Simulation summary

compound & system & theory & remark & result \\
\hline
regular Si-Si bond with 2 added H in the interfacial region of Si4O5N2 on Si(001) & distance from interface 1 into the Si: 1.0 Å & TASK & one site in one model; one charge is only metastable; its rebonding leaves an atom further out short of a bond; the defect moves or rebonds away from this site; the same calculation in HSE06 missed its lab check & Et − Ev (+1/0), Si -1.23 eV \\
near-interface O interstitial in HfSiO4/Si(001) & HfSiO4 on the lower Si(001) face, interface 2, 0.5 Å into the Si, bonded to 3 Si for q = +2, to 2 Si for q = -2 & HSE06 hybrid DFT & one site in one model; a metastable level; not converged with the cell's size; its depth differs with its charge; this method missed its lab check & Et − Ev (+2/+1), Si 0.23 eV; energy from the +2/+1 defect level up to the conduction band minimum of silicon 0.90 eV; (+2/+1) charge transition level above the a-HfSiO4 VBM 3.56 eV; separation between the amorphous HfSiO4 conduction-band edge and the +2/+1 trap level, EC − Et 2.34 eV \\
near-interface V_O in a Hf0.5Zr0.5O2/SiO2/Si(001) heterostructure & depth 1.0 Å in a-SiO2 from interface 4, the lower face of Si(001), with 2 Si nearest neighbours & HSE06 hybrid DFT & one site in one model; one charge is only metastable; not converged with the cell's size; this method missed its lab check & Et − Ev (+2/0), Si -0.17 eV; energy from the +2/0 defect level up to the conduction band minimum of silicon 1.30 eV; (+2/0) charge transition level above the a-Hf0.5Zr0.5O2 VBM 3.11 eV; separation between the amorphous Hf0.5Zr0.5O2 conduction-band edge and the +2/0 trap level, EC − Et 2.19 eV; (+2/0) charge transition level above the a-SiO2 VBM 3.62 eV; separation between the amorphous SiO2 conduction-band edge and the +2/0 trap level, EC − Et 3.86 eV \\
P on Si's site near the interface of SiO2 on Si(001) (model 3) & distance from interface 1 into the Si: 7.7 Å & HSE06 hybrid DFT & one site in one model; this method missed its lab check & Et − Ev (+1/0), Si 1.08 eV \\